gaseous IrH2Cl2, name: dichlorodihydridoiridium by binary-encounter-Bethe (BEB) theory on Hartree-Fock orbitals with an ωB97M-V threshold (remark: not checked against measurements; Hartree-Fock's electronic state may differ from DFT's) → total ionization cross section at an incident electron energy of 70 eV 11.9 Å², total ionization cross section at an incident electron energy of 100 eV 11.6 Å², total ionization cross section at an incident electron energy of 200 eV 9.21 Å², total ionization cross section at an incident electron energy of 500 eV 5.41 Å², total ionization cross section at an incident electron energy of 1000 eV 3.28 Å²
CaPtGa (space group No. 62), r2SCAN structure, axes b < a < c by r²SCAN → Sharvin conductance per unit area through the (111) plane 0.574 ×10¹⁵ S/m²
the gas-phase dissociative electron attachment e⁻ + Al(MeCp) → Al⁻ + MeCp by r2SCAN-D4//ωB97X-D3(BJ) (remark: not checked against measurements) → thermochemical threshold at 0 K 3.21 eV
rock-salt magnesia, selenium substituting for oxygen (Se_O), neutral by HSE → Se-Mg bond length (6 nearest Mg atoms) 2.30 Å, Se–Mg stretching force constant for the 6 nearest Mg neighbors 10.3 eV/Å²
free-standing α-Ga2O3(01-12) slab (corundum, R-3c) with 8 cation layers, indexed on a 5.0 × 5.0 × 13.4 Å cell, with 3 H2O taken up on each face per 27 Å² cell by r2SCAN+rVV10 (remark: the same calculation in HSE06 missed its lab check; some molecules are loosely bound and turn easily; sensitive to the arrangement of H; the k-mesh can miss a band edge) → bulk-referenced ionization potential (average of the two surfaces) 8.31 eV
amorphous SiO2 film surface with an areal OH density of 4.1/nm², full inhibitor layer of 1-hexene (bound by BuCHCH2 + H* → C6H13*), 1.45 nm² cell, 3.4 molecules per nm² by rev-vdW-DF2//r2SCAN+rVV10 (remark: r2SCAN+rVV10 missed its lab check on layers' densities and losses; one patch of a glass that a learned potential made; the slab has a lower form; this layer may not form) → average reaction energy per molecule -0.97 eV, energy change on re-adsorption of the most loosely bound inhibitor molecule -0.95 eV
amorphous InGaZnO4 of low density (5.24 g/cm³), O atom (bonded to 1 In, 1 Ga and 1 Zn at 1.86 to 2.15 Å), defect-free, quenched sample 7 by r²SCAN (remark: such values missed their lab check; a learned potential made the glass) → ¹⁷O quadrupole coupling C_Q (eQV_zz/h) 3.36 MHz, ηQ 0.87
gas-phase reaction HfI3 → HfI2 + I by ωB97M(2)//PBE0-D3(BJ) (remark: not checked against measurements) → enthalpy of bond dissociation at 298 K 356.4 kJ/mol